Crystal, Symmetry, Functional, Result
hexagonal DyCuIn, "P-62m, No. 189", r²SCAN, avg. Bader vol. (Dy) 17.7 Å³; avg. Bader vol. (Cu) 20.0 Å³; avg. Bader vol. (In) 24.4 Å³
trigonal KRhIO6, "P312, No. 149", r²SCAN, avg. Bader vol. (K) 20.7 Å³; avg. Bader vol. (Rh) 11.2 Å³; avg. Bader vol. (I) 9.0 Å³; avg. Bader vol. (O) 15.4 Å³
orthorhombic FrNa2BS3, "Pmmn, No. 59", r2SCAN+rVV10, avg. Bader vol. (Fr) 42.3 Å³; avg. Bader vol. (Na) 9.6 Å³; avg. Bader vol. (B) 4.4 Å³; avg. Bader vol. (S) 35.9 Å³
NaTl2InI6, R3, r2SCAN+rVV10, avg. Bader vol. (Na) 10.0 Å³; avg. Bader vol. (Tl) 35.9 Å³; avg. Bader vol. (In) 17.5 Å³; avg. Bader vol. (I) 49.8 Å³
tetragonal TiAu4Zn5, "P4/mmm, No. 123", r²SCAN, avg. Bader vol. (Ti) 12.6 Å³; avg. Bader vol. (Au) 19.8 Å³; avg. Bader vol. (Zn) 12.9 Å³
NaTlSrCl6, P-31c, r2SCAN+rVV10, avg. Bader vol. (Na) 9.7 Å³; avg. Bader vol. (Tl) 17.6 Å³; avg. Bader vol. (Sr) 19.0 Å³; avg. Bader vol. (Cl) 33.9 Å³
cubic Mn4P6ON12, "I-43m, No. 217", r²SCAN, avg. Bader vol. (Mn) 13.0 Å³; avg. Bader vol. (P) 3.3 Å³; avg. Bader vol. (O) 17.3 Å³; avg. Bader vol. (N) 15.1 Å³
monoclinic Sr3CuMnO6, "C2/c, No. 15", r2SCAN+U, avg. Bader vol. (Sr) 15.9 Å³; avg. Bader vol. (Cu) 11.3 Å³; avg. Bader vol. (Mn) 6.6 Å³; avg. Bader vol. (O) 13.2 Å³